MACE-MPA-0+D3(BJ) (machine-learned potential) gives LuGaAl2O6 (R3) a V/N of 9.9 Å³ per atom.
PET-OMAD-S (machine-learned potential) gives trigonal TiMoSeS (P3m1) a V/N of 15.0 Å³ per atom.
PBE predicts that Ni4SiGe3 (Pm) has a V/N of 13.4 Å³ per atom.
vdW-DF-C09 predicts that cubic potassium cadmium trichloride (Pm-3m) has a V/N of 27.6 Å³ per atom.